{"formula": "InGaZnO4 (space group R3m) doped with 1.4×10²¹ cm⁻³ La on 11.1% of the Zn sites", "case": "crystalline, Ga and Zn in distinct layers, ordered neutral dopants, lattice constants fixed at pristine r2SCAN values, SOC neglected", "xc": "TASK on r²SCAN geometries", "remark": "not checked against measurements", "dopant-induced VB edge shift (host-core reference) [eV]": -0.194, "spectral weight P_Km(k) of the valence band edge state [%]": 79, "La contribution to the valence band maximum [%]": 0.4, "conduction-band shift ΔE_c relative to the undoped crystal, aligned at the host cores [eV]": -0.009, "CBM spectral weight [%]": 94, "percentage contribution of lanthanum to the conduction band minimum (CBM) [%]": 0.9}
{"formula": "InGaZnO4 (R3m) doped with antimony to 4.9×10²⁰ atoms/cm³ (4% of the zinc sites)", "case": "gallium and zinc occupying different crystal layers, neutral dopant superlattice, r2SCAN cell parameters of the undoped host, site symmetry m (C_s), SOC excluded", "xc": "TASK on r²SCAN geometries", "remark": "not checked against measurements", "dopant-induced VB edge shift (host-core reference) [eV]": -0.039, "spectral weight P_Km(k) of the valence band edge state [%]": 90, "Sb contribution to the valence band maximum [%]": 0.0, "conduction-band shift ΔE_c relative to the undoped crystal, aligned at the host cores [eV]": 0.132, "CBM spectral weight [%]": 86, "percentage contribution of antimony to the conduction band minimum (CBM) [%]": 4.1}
{"formula": "hafnium-doped anatase TiO2 (I41/amd), 1.56% Ti-site substitution, 4.6×10²⁰ cm⁻³", "case": "neutral dopants on a regular lattice, r2SCAN cell of the dopant-free crystal, SOC off", "xc": "DFT-r2SCAN", "remark": "not checked against measurements", "dopant-induced VB edge shift (host-core reference) [eV]": -0.005, "spectral weight P_Km(k) of the valence band edge state [%]": 100, "Hf contribution to the valence band maximum [%]": 0.1, "conduction-band shift ΔE_c relative to the undoped crystal, aligned at the host cores [eV]": 0.012, "CBM spectral weight [%]": 99, "percentage contribution of hafnium to the conduction band minimum (CBM) [%]": 0.2}
{"formula": "diamond (Fd-3m) with Sn on 0.781% of the C sites (1.4×10²¹ cm⁻³)", "case": "periodic array of neutral dopants, at the undoped r2SCAN lattice, no spin-orbit coupling", "xc": "TASK on r²SCAN geometries", "remark": "not checked against measurements", "dopant-induced VB edge shift (host-core reference) [eV]": 0.387, "spectral weight P_Km(k) of the valence band edge state [%]": 65, "Sn contribution to the valence band maximum [%]": 12, "conduction-band shift ΔE_c relative to the undoped crystal, aligned at the host cores [eV]": -0.004, "CBM spectral weight [%]": 95, "percentage contribution of tin to the conduction band minimum (CBM) [%]": 2.6}
{"formula": "bulk CdTe (F-43m) in which 3.12% of the cadmium sites are occupied by indium (impurity density 4.5×10²⁰ cm⁻³)", "case": "periodic doping, neutral charge state, lattice vectors held at pristine r2SCAN+rVV10 values, SOC off", "xc": "LAK on r²SCAN geometries", "remark": "not checked against measurements; its carriers are neither clearly free nor bound", "dopant-induced VB edge shift (host-core reference) [eV]": -0.015, "spectral weight P_Km(k) of the valence band edge state [%]": 100, "In contribution to the valence band maximum [%]": 0.2, "valence band edge spin splitting (minority minus majority) [eV]": 0.009}
{"formula": "bulk InP (F-43m) in which 3.12% of the indium sites are occupied by lead (impurity density 6.1×10²⁰ cm⁻³)", "case": "periodic doping, neutral charge state, lattice vectors held at pristine r2SCAN+rVV10 values, SOC off", "xc": "TASK on r²SCAN geometries", "remark": "not checked against measurements", "dopant-induced VB edge shift (host-core reference) [eV]": -0.004, "spectral weight P_Km(k) of the valence band edge state [%]": 99, "Pb contribution to the valence band maximum [%]": 0.6, "valence band edge spin splitting (minority minus majority) [eV]": 0.030}
{"formula": "wurtzite CdS (P63mc) with In on 1.39% of the Cd sites (2.8×10²⁰ cm⁻³)", "case": "periodic array of neutral dopants, at the undoped r2SCAN+rVV10 lattice, no spin-orbit coupling", "xc": "DFT-r2SCAN", "remark": "not checked against measurements", "dopant-induced VB edge shift (host-core reference) [eV]": -0.021, "spectral weight P_Km(k) of the valence band edge state [%]": 99, "In contribution to the valence band maximum [%]": 0.0, "conduction-band shift ΔE_c relative to the undoped crystal, aligned at the host cores [eV]": -0.058, "CBM spectral weight [%]": 98, "percentage contribution of indium to the conduction band minimum (CBM) [%]": 3.2}
{"formula": "ZnSe (F-43m) with Al on 3.12% of the Zn sites (6.9×10²⁰ cm⁻³)", "case": "periodic array of neutral dopants, at the undoped r2SCAN lattice, no spin-orbit coupling", "xc": "DFT-r2SCAN", "remark": "not checked against measurements", "dopant-induced VB edge shift (host-core reference) [eV]": -0.065, "spectral weight P_Km(k) of the valence band edge state [%]": 98, "Al contribution to the valence band maximum [%]": 0.1, "conduction-band shift ΔE_c relative to the undoped crystal, aligned at the host cores [eV]": -0.063, "CBM spectral weight [%]": 100, "percentage contribution of aluminum to the conduction band minimum (CBM) [%]": 1.8}
{"formula": "Si-doped BP (F-43m, 6.25% of P sites substituted, 2.7×10²¹ cm⁻³)", "case": "neutral dopants on a regular lattice, r2SCAN cell of the dopant-free crystal, SOC off", "xc": "TASK on r²SCAN geometries", "remark": "not checked against measurements", "dopant-induced VB edge shift (host-core reference) [eV]": 0.274, "spectral weight P_Km(k) of the valence band edge state [%]": 95, "Si contribution to the valence band maximum [%]": 5.1, "conduction-band shift ΔE_c relative to the undoped crystal, aligned at the host cores [eV]": 0.137, "CBM spectral weight [%]": 99, "percentage contribution of silicon to the conduction band minimum (CBM) [%]": 2.1}
{"formula": "Se-doped 4H-SiC (P6₃mc, 3.0×10²¹ cm⁻³, 6.25% of C sites substituted)", "case": "periodically repeated neutral dopants, h site coordinated by 4 Si, r2SCAN lattice constants of the pristine host, site symmetry 3m, no SOC", "xc": "HSE06 on r²SCAN geometries", "remark": "not checked against measurements; the structure may be peculiar to so small a cell; another form is close in energy, and other methods may prefer it", "dopant-induced VB edge shift (host-core reference) [eV]": 0.228, "spectral weight P_Km(k) of the valence band edge state [%]": 66, "Se contribution to the valence band maximum [%]": 30}
{"formula": "InGaZnO4 (R3m) with Sb on 6.25% of the Ga sites (7.7×10²⁰ cm⁻³)", "case": "crystal with Ga and Zn in separate layers, periodic array of neutral dopants, at the undoped r2SCAN lattice, site symmetry 3m, no spin-orbit coupling", "xc": "LAK on r²SCAN geometries", "remark": "not checked against measurements; another form is close in energy, and other methods may prefer it", "dopant-induced VB edge shift (host-core reference) [eV]": -0.001, "spectral weight P_Km(k) of the valence band edge state [%]": 98, "Sb contribution to the valence band maximum [%]": 0.1}
{"formula": "InGaZnO4 (R3m) with Tl on 11.1% of the Zn sites (1.4×10²¹ cm⁻³)", "case": "crystal with Ga and Zn in separate layers, periodic array of neutral dopants, at the undoped r2SCAN lattice, no spin-orbit coupling", "xc": "HSE06 on r²SCAN geometries", "remark": "not checked against measurements", "dopant-induced VB edge shift (host-core reference) [eV]": -0.091, "spectral weight P_Km(k) of the valence band edge state [%]": 91, "Tl contribution to the valence band maximum [%]": 0.9, "conduction-band shift ΔE_c relative to the undoped crystal, aligned at the host cores [eV]": -0.440, "CBM spectral weight [%]": 86, "percentage contribution of thallium to the conduction band minimum (CBM) [%]": 12}
{"formula": "bulk AlP (F-43m) in which 3.12% of the aluminum sites are occupied by magnesium (impurity density 7.6×10²⁰ cm⁻³)", "case": "neutral dopants on a regular lattice, r2SCAN cell of the dopant-free crystal, SOC off", "xc": "TASK on r²SCAN geometries", "remark": "not checked against measurements", "dopant-induced VB edge shift (host-core reference) [eV]": 0.088, "spectral weight P_Km(k) of the valence band edge state [%]": 91, "Mg contribution to the valence band maximum [%]": 0.8, "conduction-band shift ΔE_c relative to the undoped crystal, aligned at the host cores [eV]": 0.053, "CBM spectral weight [%]": 99, "percentage contribution of magnesium to the conduction band minimum (CBM) [%]": 0.4}
{"formula": "Ge-doped InAlP2 (P-4m2, 1.4×10²¹ cm⁻³, 12.5% of Al sites substituted)", "case": "ordered alloy, periodically repeated neutral dopants, lattice constants fixed at the undoped r2SCAN values, no SOC", "xc": "DFT-r2SCAN", "remark": "not checked against measurements", "dopant-induced VB edge shift (host-core reference) [eV]": -0.028, "spectral weight P_Km(k) of the valence band edge state [%]": 99, "Ge contribution to the valence band maximum [%]": 0.7, "valence band edge spin splitting (minority minus majority) [eV]": 0.029, "conduction-band shift ΔE_c relative to the undoped crystal, aligned at the host cores [eV]": -0.037, "CBM spectral weight [%]": 99}
{"formula": "MgZnO2 (Pmc2₁) with 6.25% W substitution for Mg (1.3×10²¹ cm⁻³)", "case": "chemically ordered alloy, neutral supercell dopants, host r2SCAN lattice constants, m site symmetry, SOC neglected", "xc": "LAK on r²SCAN geometries", "remark": "not checked against measurements; another form is close in energy, and other methods may prefer it", "dopant-induced VB edge shift (host-core reference) [eV]": -0.034, "spectral weight P_Km(k) of the valence band edge state [%]": 86, "W contribution to the valence band maximum [%]": 0.1, "valence band edge spin splitting (minority minus majority) [eV]": 0.004}
{"formula": "SiGe (F-43m) with O on 6.25% of the Si sites (1.5×10²¹ cm⁻³)", "case": "ordered alloy, periodic array of neutral dopants, at the undoped r2SCAN lattice, site symmetry mm2, no spin-orbit coupling", "xc": "HSE06 on r²SCAN geometries", "remark": "not checked against measurements; the host is distorted throughout the cell; another form is close in energy, and other methods may prefer it", "dopant-induced VB edge shift (host-core reference) [eV]": -0.183, "spectral weight P_Km(k) of the valence band edge state [%]": 73, "O contribution to the valence band maximum [%]": 2.6, "conduction-band shift ΔE_c relative to the undoped crystal, aligned at the host cores [eV]": 0.319, "CBM spectral weight [%]": 76, "percentage contribution of oxygen to the conduction band minimum (CBM) [%]": 2.9}
{"formula": "MgZnO2 in space group Pmc2₁ with 3.12% Sb substitution on the Zn sublattice, 6.6×10²⁰ cm⁻³", "case": "chemically ordered alloy, neutral supercell dopants, host r2SCAN lattice constants, m site symmetry, SOC neglected", "xc": "TASK on r²SCAN geometries", "remark": "not checked against measurements; another form is close in energy, and other methods may prefer it", "dopant-induced VB edge shift (host-core reference) [eV]": -0.015, "spectral weight P_Km(k) of the valence band edge state [%]": 94, "Sb contribution to the valence band maximum [%]": 0.0, "conduction-band shift ΔE_c relative to the undoped crystal, aligned at the host cores [eV]": 0.134, "CBM spectral weight [%]": 88, "percentage contribution of antimony to the conduction band minimum (CBM) [%]": 3.4}
{"formula": "Mn-doped 4H-SiC (P6₃mc, 3.0×10²¹ cm⁻³, 6.25% of Si sites substituted)", "case": "r2SCAN cell dimensions of the dopant-free crystal, periodic neutral dopants, k site 4-fold coordinated by C, local point group 3m, spin-orbit effects excluded", "xc": "LAK on r²SCAN geometries", "remark": "not checked against measurements; another form is close in energy, and other methods may prefer it", "dopant-induced VB edge shift (host-core reference) [eV]": -0.172, "spectral weight P_Km(k) of the valence band edge state [%]": 75, "Mn contribution to the valence band maximum [%]": 1.6, "valence band edge spin splitting (minority minus majority) [eV]": 0.011}
{"formula": "MgZnO2 in space group Pmc2₁ with 3.12% Ga substitution on the Zn sublattice, 6.6×10²⁰ cm⁻³", "case": "ordered alloy, periodically repeated neutral dopants, lattice constants fixed at the undoped r2SCAN values, no SOC", "xc": "TASK on r²SCAN geometries", "remark": "not checked against measurements", "dopant-induced VB edge shift (host-core reference) [eV]": -0.007, "spectral weight P_Km(k) of the valence band edge state [%]": 94, "Ga contribution to the valence band maximum [%]": 0.0, "conduction-band shift ΔE_c relative to the undoped crystal, aligned at the host cores [eV]": -0.105, "CBM spectral weight [%]": 99, "percentage contribution of gallium to the conduction band minimum (CBM) [%]": 2.8}
{"formula": "4H-SiC (P63mc) with Cd on 1.56% of the C sites (7.6×10²⁰ cm⁻³)", "case": "periodic array of neutral dopants, site beside 4 Si (hexagonal), at the undoped r2SCAN lattice, site symmetry 3m, no spin-orbit coupling", "xc": "TASK on r²SCAN geometries", "remark": "not checked against measurements", "dopant-induced VB edge shift (host-core reference) [eV]": -0.103, "spectral weight P_Km(k) of the valence band edge state [%]": 87, "Cd contribution to the valence band maximum [%]": 0.4, "valence band edge spin splitting (minority minus majority) [eV]": 0.020, "conduction-band shift ΔE_c relative to the undoped crystal, aligned at the host cores [eV]": 0.052, "CBM spectral weight [%]": 88}
{"formula": "anatase TiO2 (I41/amd) containing 1.8×10²¹ cm⁻³ substitutional Si on Ti sites (6.25% site fraction)", "case": "neutral dopants on a regular lattice, r2SCAN cell of the dopant-free crystal, SOC off", "xc": "LAK on r²SCAN geometries", "remark": "not checked against measurements", "dopant-induced VB edge shift (host-core reference) [eV]": 0.067, "spectral weight P_Km(k) of the valence band edge state [%]": 96, "Si contribution to the valence band maximum [%]": 0.0, "conduction-band shift ΔE_c relative to the undoped crystal, aligned at the host cores [eV]": 0.070, "CBM spectral weight [%]": 93, "percentage contribution of silicon to the conduction band minimum (CBM) [%]": 0.1}
{"formula": "2H-phase WSe2 (P63/mmc) with 2.08% O-for-Se substitution (dopant concentration 6.7×10²⁰ cm⁻³)", "case": "bulk layered compound, periodic impurities in the neutral charge state, lattice vectors from r2SCAN+rVV10 before doping, SOC off", "xc": "LAK on r²SCAN+rVV10 geometries", "remark": "not checked against measurements", "dopant-induced VB edge shift (host-core reference) [eV]": 0.039, "spectral weight P_Km(k) of the valence band edge state [%]": 97, "O contribution to the valence band maximum [%]": 1.2, "conduction-band shift ΔE_c relative to the undoped crystal, aligned at the host cores [eV]": 0.038, "CBM spectral weight [%]": 96, "percentage contribution of oxygen to the conduction band minimum (CBM) [%]": 0.3}
{"formula": "C-doped InAlP2 (P-4m2, 1.4×10²¹ cm⁻³, 12.5% of In sites substituted)", "case": "chemically ordered alloy, neutral supercell dopants, host r2SCAN lattice constants, m site symmetry, SOC neglected", "xc": "HSE06 on r²SCAN geometries", "remark": "not checked against measurements; another form is close in energy, and other methods may prefer it", "dopant-induced VB edge shift (host-core reference) [eV]": 0.138, "spectral weight P_Km(k) of the valence band edge state [%]": 63, "C contribution to the valence band maximum [%]": 3.9, "valence band edge spin splitting (minority minus majority) [eV]": -0.030, "conduction-band shift ΔE_c relative to the undoped crystal, aligned at the host cores [eV]": 0.126, "CBM spectral weight [%]": 61}
{"formula": "MgZnO2 (Pmc21) with Ta on 6.25% of the Zn sites (1.3×10²¹ cm⁻³)", "case": "ordered alloy, periodic array of neutral dopants, at the undoped r2SCAN lattice, site symmetry m, no spin-orbit coupling", "xc": "LAK on r²SCAN geometries", "remark": "not checked against measurements; another form is close in energy, and other methods may prefer it; its carriers are neither clearly free nor bound", "dopant-induced VB edge shift (host-core reference) [eV]": -0.052, "spectral weight P_Km(k) of the valence band edge state [%]": 79, "Ta contribution to the valence band maximum [%]": 0.1}
{"formula": "2H-phase WS2 (P63/mmc) with 4.17% Zr-for-W substitution (dopant concentration 7.7×10²⁰ cm⁻³)", "case": "bulk layered compound, periodic impurities in the neutral charge state, lattice vectors from r2SCAN+rVV10 before doping, SOC off", "xc": "r²SCAN on r²SCAN+rVV10 geometries", "remark": "not checked against measurements; its carriers just fill a band of the ordered array, and might be free in a random alloy", "dopant-induced VB edge shift (host-core reference) [eV]": 0.134, "spectral weight P_Km(k) of the valence band edge state [%]": 89, "Zr contribution to the valence band maximum [%]": 3.5, "conduction-band shift ΔE_c relative to the undoped crystal, aligned at the host cores [eV]": 0.045, "CBM spectral weight [%]": 95, "percentage contribution of zirconium to the conduction band minimum (CBM) [%]": 0.5}
{"formula": "thallium-doped Si3Ge (P-4m2) containing 3.8×10²⁰ cm⁻³ of substitutional Tl_Si (1.04% of that sublattice)", "case": "ordered alloy, periodic neutral dopants, site beside 2 Si and 2 Ge, undoped r2SCAN lattice, site symmetry mm2, no SOC", "xc": "TASK on r²SCAN geometries", "remark": "not checked against measurements; another form is close in energy, and other methods may prefer it", "dopant-induced VB edge shift (host-core reference) [eV]": 0.169, "spectral weight P_Km(k) of the valence band edge state [%]": 78, "Tl contribution to the valence band maximum [%]": 7.0, "conduction-band shift ΔE_c relative to the undoped crystal, aligned at the host cores [eV]": 0.024, "CBM spectral weight [%]": 98, "percentage contribution of thallium to the conduction band minimum (CBM) [%]": 0.4}
{"formula": "Cd-doped AlP (F-43m, 6.25% of Al sites substituted, 1.5×10²¹ cm⁻³)", "case": "neutral dopants on a regular lattice, r2SCAN cell of the dopant-free crystal, SOC off", "xc": "LAK on r²SCAN geometries", "remark": "not checked against measurements", "dopant-induced VB edge shift (host-core reference) [eV]": 0.249, "spectral weight P_Km(k) of the valence band edge state [%]": 75, "Cd contribution to the valence band maximum [%]": 8.0, "conduction-band shift ΔE_c relative to the undoped crystal, aligned at the host cores [eV]": 0.109, "CBM spectral weight [%]": 97, "percentage contribution of cadmium to the conduction band minimum (CBM) [%]": 3.1}
{"formula": "rutile GeO2 (P42/mnm) doped with H on 2.08% of the O sites (1.5×10²¹ cm⁻³)", "case": "neutral dopants on a regular lattice, r2SCAN cell of the dopant-free crystal, SOC off", "xc": "DFT-r2SCAN", "remark": "not checked against measurements", "dopant-induced VB edge shift (host-core reference) [eV]": -0.069, "spectral weight P_Km(k) of the valence band edge state [%]": 95, "H contribution to the valence band maximum [%]": 0.0, "conduction-band shift ΔE_c relative to the undoped crystal, aligned at the host cores [eV]": 0.219, "CBM spectral weight [%]": 94, "percentage contribution of hydrogen to the conduction band minimum (CBM) [%]": 1.5}
{"formula": "germanium-doped diamond (Fd-3m, 1.56% of C sites substituted, 2.8×10²¹ cm⁻³)", "case": "neutral dopants on a regular lattice, r2SCAN cell of the dopant-free crystal, SOC off", "xc": "TASK on r²SCAN geometries", "remark": "not checked against measurements", "dopant-induced VB edge shift (host-core reference) [eV]": 0.211, "spectral weight P_Km(k) of the valence band edge state [%]": 91, "Ge contribution to the valence band maximum [%]": 5.4, "conduction-band shift ΔE_c relative to the undoped crystal, aligned at the host cores [eV]": -0.008, "CBM spectral weight [%]": 95, "percentage contribution of germanium to the conduction band minimum (CBM) [%]": 3.4}
{"formula": "arsenic-doped diamond (Fd-3m, 0.781% of C sites substituted, 1.4×10²¹ cm⁻³)", "case": "neutral dopants on a regular lattice, r2SCAN cell of the dopant-free crystal, SOC off", "xc": "HSE06 on r²SCAN geometries", "remark": "not checked against measurements", "dopant-induced VB edge shift (host-core reference) [eV]": -0.005, "spectral weight P_Km(k) of the valence band edge state [%]": 99, "As contribution to the valence band maximum [%]": 1.1, "conduction-band shift ΔE_c relative to the undoped crystal, aligned at the host cores [eV]": -0.179, "CBM spectral weight [%]": 96, "percentage contribution of arsenic to the conduction band minimum (CBM) [%]": 6.3}
{"formula": "Zn2SnO4 (P4122) with H on 1.56% of the O sites (7.7×10²⁰ cm⁻³)", "case": "periodic array of neutral dopants, site beside 3 Zn and 1 Sn, at the undoped r2SCAN lattice, site symmetry 1, no spin-orbit coupling", "xc": "LAK on r²SCAN geometries", "remark": "not checked against measurements", "dopant-induced VB edge shift (host-core reference) [eV]": -0.017, "spectral weight P_Km(k) of the valence band edge state [%]": 94, "H contribution to the valence band maximum [%]": 0.0, "conduction-band shift ΔE_c relative to the undoped crystal, aligned at the host cores [eV]": 0.108, "CBM spectral weight [%]": 97, "percentage contribution of hydrogen to the conduction band minimum (CBM) [%]": 1.3}
{"formula": "S-doped 4H-SiC (P6₃mc, 1.3×10²¹ cm⁻³, 2.78% of Si sites substituted)", "case": "neutral dopants in a periodic supercell, hexagonal site with 4 C neighbours, lattice fixed at the undoped host's r2SCAN values, site symmetry m, without spin-orbit coupling", "xc": "HSE06 on r²SCAN geometries", "remark": "not checked against measurements; another form is close in energy, and other methods may prefer it", "dopant-induced VB edge shift (host-core reference) [eV]": 0.036, "spectral weight P_Km(k) of the valence band edge state [%]": 83, "S contribution to the valence band maximum [%]": 5.2, "conduction-band shift ΔE_c relative to the undoped crystal, aligned at the host cores [eV]": 0.012, "CBM spectral weight [%]": 72, "percentage contribution of sulfur to the conduction band minimum (CBM) [%]": 8.0}